Within GGA-PBE, CoPtSi4 (R-3m, rhombohedral) (remark: doubtful: it includes the strain energy of another functional's geometry) is found to have an energy of formation of -0.4 eV per atom.